Simulation summary

trigonal sodium lithium titanium fluoride NaLiTiF₆ [P312, trigonal] by r2SCAN meta-GGA -> static permittivity 10.0